Simulation summary

| Crystal | Space group | Functional | Remark | Total magnetic moment per atom [μ_B/atom] |
|---|---|---|---|---|
| Sr3O2Te | #71 | r2SCAN+rVV10 | - | 0.00 |
| Sr3NiAs2S2 | Cmcm | r²SCAN | - | 0.00 |
| Os4Zr5 | #217 | r²SCAN | - | 0.00 |
| PaTa | P4/nmm | r²SCAN | - | 0.00 |
| V2Ca5O10 | #14 | r2SCAN+U | - | 0.00 |
| Zr2HfLi6N6 | #162 | r²SCAN | - | 0.00 |
| ZrMgGd2O6 | #73 | HSE06 | - | 0.00 |
| LiIrBe2 | Fm-3m | r2SCAN+rVV10 | - | 0.00 |
| Au2Pd3Ni7 | #2 | r²SCAN | the magnetic order is undecided | 0.49 |
| PaInRa2O6 | #164 | r²SCAN | - | 0.00 |
| Fe3LaBa2O8 | #123 | r²SCAN | - | 0.00 |
| ZnNdAsO | #166 | r²SCAN | 4f moments left out | 0.00 |
| RuBiS | #61 | r²SCAN | - | 0.00 |
| In4Pd25Mo3 | #99 | r²SCAN | - | 0.00 |
| ScLaSe2S | #62 | r²SCAN | - | 0.00 |
| Rh2NiTi | #194 | r²SCAN | the magnetic order is undecided | 0.00 |